hydroxylated monoclinic-phase HfO₂(001) at 7.6 bridging OH per nm², reaction O-AlMe2* + H2O → O-AlMe(OH)* + CH4 (co-reactant's ligand exchange; following O-H* + AlMe3 → O-AlMe2* + CH4; the grafted Al is bonded to two O and one OH of the surface), 1.06 nm² surface cell / r2SCAN+rVV10 (remark: not checked against measurements) / initial-state adsorption energy ΔE_ads (negative if energetically favourable): -1.14 eV / ΔE_rxn (separated reactants → separated products): -1.61 eV / energy of the separated products relative to the separated reactants for the best site identified: -2.58 eV / ΔE (separated reactants → adsorbed products, before desorption): -1.87 eV / desorption energy of the gas-phase product: 0.27 eV
α-cristobalite SiO2(101) with 4.9 single silanols per nm², band of the bend of OH bonded to Al and Si (one mode per cell) at the reacting site after the step O-SiMe3* + Al2Me6 → O-Al2Me5* + SiMe4 (earlier: SiMe3(NMe2) binds at O-H and loses NMe2 as HNMe2), 1.6 nm² cell / r2SCAN+rVV10 (remark: such values missed their lab check in r2SCAN+rVV10; the product may have lower forms) / harmonic frequency: 1074 cm⁻¹
amorphous 10:1:1 indium-gallium-zinc oxide, In atom (bonded to 5 O and 1 H; to 5 O without the defect; 2.08 Å from the defect) at an O vacancy holding two H (charge 0; as two H on metals; the missing O was bonded to 2 Ga and 1 Zn; nearest metals Ga at 1.6 Å, Ga at 2.1 Å, Zn at 2.1 Å, Ga at 3.2 Å and In at 3.5 Å) / LAK on r2SCAN geometries (remark: such values missed their lab check, which had only other elements; a learned potential made the glass; includes a lasting rearrangement of the glass) / ¹¹⁵In C_Q: -225 MHz
gaseous CoCp(thf)⁻, quartet, in loosely held pieces, anion of: (cyclopentadienyl)(tetrahydrofuran)cobalt / ωB97X-D3(BJ) (remark: the ion is at best metastable) / d_min(Co–C): 2.362 Å / cobalt–oxygen distance: 4.814 Å
Si(100)-(2×1), with one Cl on each dimer atom, etch step (*Si)2(*SiCl)SiCl + Cl(g) → Si-Cl-Si, with the radical bridging the two atoms whose bond has parted (Cl• breaking the Si-Si dimer bond; doped with P; P in place of a subsurface Si, two bonds from the site), 1.18 nm² cell / r2SCAN+rVV10 (remark: a structure isn't fully relaxed) / bond length of the newly formed Si–Cl bond in the product state: 2.25 Å
bare RuAl(110), surface Al atom (bonded to 6 Ru and 2 Al, and to Ru of the adsorbate; 0.1 Å below the adsorbate-free surface's top heavy atom; one of 2 alike) beside intact adsorbed RuCp2, coverage 1.00 per nm² / r2SCAN on r2SCAN+rVV10 geometries (remark: partly dissociated, with a bond stretched by over 18%; at best metastable, as a reacted form is lower) / Bader effective charge of aluminum in the ground state: 1.89 e / QTAIM charge of Al in the presence of the core hole, including the hole's charge: 0.45 e / difference between the highest and lowest initial-state Al 2p3/2 shifts of like atoms: 0.19 eV
the gas-phase dissociative ionization e⁻ + AlMe2(StBu) → AlMe2⁺ + StBu + 2 e⁻ / CCSD(T)//ωB97X-D3(BJ) (remark: not checked against measurements) / thermodynamic energy threshold E_thr at 0 K: 10.19 eV
amorphous-phase Hf₂Si₂O₅N₂, reaction Hf-O + H2 → Hf-H + H-O of one molecule with one Hf-O bond, at one 2.11 Å bond picked for a low product, with the attacked Hf bonded to 4 O and 2 N, and the leaving O to 3 Hf at angles of 91° and 122° to the bond / rev-vdW-DF2 on r2SCAN+rVV10 geometries (remark: the same calculation in r2SCAN+rVV10 missed its lab check on reaction energies; a learned potential made the glass; other bonds change too; the search is unsure in glasses with a metal) / ΔEr with respect to the isolated gas molecule and the empty glass host (exothermic if < 0): -0.21 eV
amorphous InZnO_x (In/Zn = 1/5), Zn atom (bonded to 4 O; 3.37 Å from the defect) at an O vacancy (charge 0; the missing O was bonded to 1 In and 3 Zn; nearest metals Zn at 1.7 Å, Zn at 1.9 Å, Zn at 2.0 Å, In at 2.6 Å and Zn at 3.1 Å) / r²SCAN (remark: such values missed their lab check; a learned potential made the glass; it may ionize in a larger cell) / ⁶⁷Zn NQCC (C_Q): -7.6 MHz / ηQ: 0.74
hydroxylated monoclinic ZrO₂ (1̄11) facet with 4.5 μ-OH groups per nm², N atom (in C2H6NZr; bonded to 2 C and Zr) of the adsorbed product of the step O-H* + (O)2Zr(NMe2)2* → (O)3Zr(NMe2)* + HNMe2 (earlier: Zr(NMe2)4 binds at O-H and loses NMe2 as HNMe2, then the grafted group loses NMe2 as HNMe2 to another O-H), coverage = 0.75/nm2 / PBEsol ΔSCF on r2SCAN+rVV10 geometries (remark: its lab check passed, but had no case like this; the product may have lower forms) / N 1s core ionization energy (relative to the vacuum level of the surface with no adsorbate, calibrated using one experimental peak): 402.15 eV
amorphous 2:1:1 indium-gallium-zinc oxide, O atom (bonded to 3 In and 1 Zn; 3.85 Å from the defect) at an O vacancy with one H 2.1 Å away (charge -1; as H on metal; the missing O was bonded to 2 In and 1 Ga; the metals nearest to the vacant site are Ga at 1.5 Å, In at 1.7 Å, In at 2.3 Å, Ga at 3.8 Å and In at 3.9 Å) / r²SCAN (remark: not checked against measurements; a learned potential made the glass; metals trap two of the electrons, and in HSE06 such forms are almost never as stable as charge +1; without the cell's charged background, about 0.2 eV higher per unit of positive charge; with the core hole its sign may differ) / ΔEB(O 1s, initial state) with respect to the pristine-film O average: 0.26 eV / initial-state ΔBE(O 1s) vs. the same atom without the defect: -0.02 eV
bare (101̄0) facet of hexagonal wurtzite ZnO, Ti atom (in Cl2Ti; bonded to 2 Cl, and to 4 O of the surface) of the adsorbed product of the step TiCl3* → TiCl2* + Cl* (earlier: TiCl4 dissociates at its bond to Cl), coverage = 0.75/nm2 / r2SCAN ΔSCF on r2SCAN+rVV10 geometries (remark: its lab check passed, but had no case like this; its calibration, in a metal, may not carry over; the product may have lower forms; less sure, as electrons probably drifted into a level that the hole pulls down; less sure for a transition metal in a compound) / Ti 2p3/2 core ionization energy (relative to the vacuum level of the surface with no adsorbate, calibrated using one experimental peak): 462.60 eV
4H-SiC in P6₃mc, P on the C site adjacent to vanadium on the Si site, 4H polytype, charge +1, Cs but nearly C3v symmetry, atom: the defect's P, with 3 Si and 1 V as neighbours / PBEsol at r2SCAN's lattice / Einstein wavenumber ν̃_E in the stiffest direction with the remaining atoms held fixed: 432 cm⁻¹
diffusion of the pair of substitutional O and a vacancy on N sites along the Σ5 (210)[001] symmetric tilt grain boundary in rock-salt TiN / r²SCAN (remark: not checked against measurements) / migration barrier along [001]: 2.42 eV / migration barrier along [12̄0]: 2.89 eV / migration barrier along the easiest direction, referenced to bulk: -0.99 eV / migration barrier in the easiest direction minus the bulk's, plus the segregation energy: -1.30 eV
bare (111)-oriented aluminum surface, ordered monolayer of the thiol C11H22S (R-SH → RS* + ½ H2, R = undec-10-enyl), molecules packed at 4.15 per nm², 2 to a cell / optB88-vdW on rev-vdW-DF2 geometries (remark: not checked against measurements; noisy by about 0.05 eV) / substrate work function before coating: 4.21 eV
atomic N adsorbed on Cu(100), with half a layer of Cl in fourfold hollows (c(2×2)), adsorbate loading of 0.99 per nm² / r2SCAN+rVV10 / shortest bond from adsorbate N to surface Cu: 1.89 Å